Computed values

Ge<sub>2</sub>SiC in Pmm2, under biaxial strain of +3% in the (001) plane, other dimensions fixed; optPBE-vdW (remark: doubtful: the k-mesh, or the interpolation on it, may be too coarse); E(ε) − E(0) 19.19 meV per atom; half-trace of the in-plane stress tensor (compression negative) 5.889 GPa
Sc2InN3 in P-3m1, -2.4% biaxial strain in the (0001) plane; TM; E(ε) − E(0) 21.59 meV per atom; half-trace of the in-plane stress tensor (compression negative) -11.96 GPa
MgCdSSe in R3m, -2.25% biaxial strain in the (0001) plane, other dimensions held; PET-OMAD-S (machine-learned potential); E(ε) − E(0) 10.03 meV per atom; half-trace of the in-plane stress tensor (compression negative) -2.950 GPa
ZrTi3Te8 in R-3m, -0.5% uniaxial strain along [1-100]; r2SCAN+D3(BJ); E(ε) − E(0) 0.122 meV per atom; tension-positive uniaxial stress -0.297 GPa
MgCdPt2In2 in P-4m2, -2% biaxial strain in the (001) plane; PBEsol (remark: doubtful); E(ε) − E(0) 5.993 meV per atom
Mg2AgZn2Hg in C2/m, +2.25% biaxial strain in the (001) plane, other dimensions held; r2SCAN (remark: doubtful); E(ε) − E(0) 9.974 meV per atom
GaAl<sub>4</sub>P<sub>2</sub>As<sub>3</sub> in I-4m2, uniaxial [110] strain of +1.5%; GFN1-xTB (tight binding); E(ε) − E(0) 0.891 meV per atom; tension-positive uniaxial stress 0.893 GPa
Sc<sub>3</sub>In<sub>2</sub>GaN<sub>6</sub> in P3m1, sheared by +3.38% between the [1-100] and [0001] axes; PET-OMat-S (machine-learned potential); E(ε) − E(0) 2.740 meV per atom; τ 1.751 GPa
NaGeSb in P6<sub>3</sub>mc, biaxial ε<sub>∥</sub> = +1%, (0001) plane; PBEsol; E(ε) − E(0) 1.153 meV per atom; half-trace of the in-plane stress tensor (compression negative) 0.656 GPa
1T-stannic sulfide, biaxial ε<sub>∥</sub> = -1.6%, (10-10) plane; LDA; E(ε) − E(0) 3.584 meV per atom; half-trace of the in-plane stress tensor (compression negative) -1.568 GPa
tetragonal barium dioxide in I4/mmm, uniaxial [001] strain of +0.75%; MACE-MPA-0 (machine-learned potential); E(ε) − E(0) 0.353 meV per atom; tension-positive uniaxial stress 0.847 GPa
half-Heusler ZrRuTe, +2.4% [111] uniaxial strain, lateral dimensions fixed; N12; E(ε) − E(0) 8.314 meV per atom; tension-positive uniaxial stress 5.545 GPa